Crystal & Space group & Method & Energy of mixing from Rb3NbSe3Te and Rb3TaSe3Te in the Cmc21 structure [meV/atom] \\
\hline
Rb6TaNbSe6Te2 & Cm & HSE06 & -0.003 \\